Computed values

Au at the Σ7 symmetric tilt grain boundary of bcc Mo with boundary plane (321) and tilt axis [-111], solute swapped for a Mo atom 1.8 Å from the plane of the boundary, one per 0.93 nm² of boundary area; r²SCAN (remark: this method missed its lab check); segregation energy from substitutional solution in bulk molybdenum (negative when the solute is bound) -0.76 eV
elementary step SiHCl3* → SiHCl2* + Cl* on CoSi2(111) (Si termination) with acac pre-adsorbed at 3.4 per nm², 1.49 nm² cell, acac: acetylacetonate; RPBE//rev-vdW-DF2 (remark: the layer rearranges into a lower form than its reference; the layer has a lower arrangement that the search missed; the barrier may be too high, as the path starts above the reactants' lowest state; counts from the reactant's rearranged layer; the top may be too high, as its layer is in a higher form than the reactant's; the barrier may be too low, as DFT didn't follow the whole path; the reactant is unbound in this method, so this means little); transition-state energy relative to the adsorbed reactant 2.76 eV
a Ga dangling bond (backed by three N) near the interface of Si3N4 on the polar faces of GaN, 0.6 Å into the GaN from interface 1, the Ga face, (0001), of GaN against Si3N4, total charge 0, reaction: Ga• + HF → Ga-F + H; r²SCAN+rVV10 (remark: one path at one site in one model; the released atom ends up bonded, not free; an end point may not be fully relaxed; more than one step, with one saddle converged; not checked against measurements); energy barrier from the initial state to the transition state 0.05 eV
Ru (elemental ruthenium) in P6_3/mmc, ordered substitutional alloy with Mo occupying 1/16 of the Ru sites, cell formula Ru15Mo, SG P-6m2, charge 0; r²SCAN; mean lattice parameter ⟨a⟩ (host-cell basis) 2.710 Å; mean c lattice constant per host cell 4.278 Å
monoclinic ZrO2 in P21/c, As on Zr's site, net spin 1 μB at charge -2 and 0 μB at charge -3; HSE06 + one-dimensional multiphonon theory (remark: one charge is never the lowest (negative U); the same atoms are lower as another defect; such values missed their lab check badly, and real capture can be far faster); σn (direct multiphonon, 300 K, q = -2) 2.9e-19 cm²; σn (direct multiphonon, 150 K, q = -2) 3.8e-21 cm²; σn (direct multiphonon, 450 K, q = -2) 2.3e-18 cm²; direct multiphonon rate coefficient for electron capture at room temperature into the defect with initial charge q = -2 2e-12 cm³/s; Eσ for electron capture near 300 K, initial charge state q = -2 0.14 eV
bond scission in RhCl(PF3)2* to give RhCl(PF3)* and PF3* on Rh(111) with a pre-existing CO adlayer of density 7.6 nm⁻², slab cell with a surface area of 1.57 nm²; harmonic transition-state theory on r²SCAN+rVV10//rev-vdW-DF2 (remark: the same calculation in rev-vdW-DF2 missed its lab check on clean surfaces' barriers; the barrier may be too high, as the path starts above the reactants' lowest state; an earlier saddle may be higher; the slab's lower magnetic state isn't used; may be too fast, as any rise to the separated fragments isn't counted); log10 of the forward rate constant in s⁻¹ at 200 °C 9.1; log10 of the forward rate constant in s⁻¹ at 300 °C 9.7; log10 of the forward rate constant in s⁻¹ at 400 °C 10.1; common logarithm of the reaction probability per surface collision from the gas phase at 300 °C, layer blocking not included 0.0
zinc-blende gallium monoarsenide in F-43m, vacancy–hydrogen complex (V_Ga–H_i), ground-state configuration in each charge state; r²SCAN; lowest principal value of the defect elastic dipole, q = -2, Fermi energy at the valence-band maximum (expansion positive) -5.0 eV; median eigenvalue of Pij for q = -2 and EF = Ev (positive = lattice expansion) -2.9 eV; highest principal component of the elastic dipole tensor, P_max (charge state -2, Fermi level at the valence band maximum, positive for expansion of the host) -2.9 eV
bare p(2×2)-reconstructed Si0.5Ge0.5(100) surface with buckled dimers, one impact of a neutral 35 eV Ar atom, incident along the normal, aimed at a point 0.1 Å from the highest Si atom, on a line that passes 0.10 Å from Si 0.9 Å below the top and 1.97 Å from Ge 3.1 Å below the top, slab at 0 K, at the moment of the greatest force on the projectile; RPBE on r²SCAN geometries (remark: not checked against measurements; one trajectory, not a mean); potential energy V (zero for the slab at rest with the projectile far away) 17.43 eV
GaN(0001) with three Cl for every four top Ga atoms, ligand transfer Cl* + HCOOH → HCOO* + HCl, which hands HCOO to a top Ga atom (originally bonded to 3 N and 2 Cl), 1.05 nm² slab cell; rev-vdW-DF2//r²SCAN+rVV10 (remark: r2SCAN+rVV10 missed its lab check on barriers; a higher saddle may lie on the way; includes a rearrangement after desorption; the polar slab has an unscreened field); effective barrier including desorption, defined as the largest rise from any state to a later state 1.16 eV
hexagonal Hf (hafnium metal) in P6_3/mmc, vacancy-trapped fluorine, fluorine uptake from gaseous F2 at a site bordered by 3 Hf, counting the cost of creating the vacancy; RPBE on rescaled r²SCAN geometries (remark: not checked against measurements); solution energy E_sol excluding zero-point energy -1.62 eV; zero-point-corrected dissolution energy (zero-point term from r²SCAN) -1.60 eV
missing O atom with F added, near the boundary of amorphous Hf0.5Zr0.5O2 on amorphous SiO2, 0.3 angstroms inside the Hf0.5Zr0.5O2 (amorphous) from interface 1; r²SCAN (remark: one site in one model; shallow levels aren't counted; includes a wider rearrangement of the stack; its depth differs with its charge); stable charge state q at EF = EV (amorphous Hf0.5Zr0.5O2) 1 e; stable charge q with the Fermi energy at the amorphous Hf0.5Zr0.5O2 conduction-band edge -1 e
Ta(110) whose terrace holds 4.9 Cl atoms per nm², etch step *TaO + *Cl → TaOCl(g) (the Ta is an adatom, and takes Cl from the terrace), 1.23 nm² slab cell; RPBE//r²SCAN+rVV10 (remark: not checked against measurements; a higher saddle may lie on the way; its electronic state is in doubt; other bonds change too); activation barrier 0.18 eV